Computed values

Task: estimate the transition-state theory on ωB97M-V//r2SCAN+rVV10 result for the reaction O-H* + SiH2(NEt2)2 → O-SiH2(NEt2)* + HNEt2 (SiH2(NEt2)2 = bis(diethylamino)silane) on amorphous SiO2 with 4.1 OH per nm² (1.45 nm² cell, gas at 10 Pa) (remark: r2SCAN+rVV10 missed its lab check on sticking probabilities; one patch of a glass that a learned potential made; the reference surface relaxed to a lower form; the slab has a lower form).
Answer: Ea(from adsorbed state, 250 °C) in the Arrhenius rate law 0.35 eV, log10 of the surface reaction rate constant relative to the adsorbed state, k in s⁻¹, T = 250 °C 8.1, common logarithm of the rate coefficient for the reverse process (per second) at 250 °C 4.4 and log10 γ (γ = reaction probability per collision) at 250 °C -1.2

Task: estimate the transition-state theory on rev-vdW-DF2//r2SCAN+rVV10 result for the reaction [C4H10O3Si]H* + MoCl5 → [C4H10O3Si]MoCl4* + HCl at a full inhibitor layer of butyltrihydroxysilane (bound by Si(nBu)(OH)3 → SiC4H11O3* + ½ H2; 5.4 per nm²), less one molecule per cell, on clean (110) facet of W (in-plane cell area 1.48 nm², pressure of the gas 10 Pa) (remark: not checked against measurements; an unconfirmed saddle; each molecule is taken to wait as the bound ion; the adsorbed precursor is ionized, so this holds only at about one per cell; the reference layer relaxed to a lower form; with estimated vibrations).
Answer: Ea(from adsorbed state, 400 °C) in the Arrhenius rate law 1.24 eV and log10 of the surface reaction rate constant relative to the adsorbed state, k in s⁻¹, T = 400 °C 2.1